## AgCu2GaS4 [Pmn21]
r2SCAN results
remark: metallic, and in good metals electrons carry most of the heat
bulk over shear modulus: 3.99
longitudinal sound speed: 4.75 km/s
transverse sound speed: 2.06 km/s
mean sound speed: 2.32 km/s
Debye temperature: 258 K
minimum lattice thermal conductivity: 0.69 W/(m K)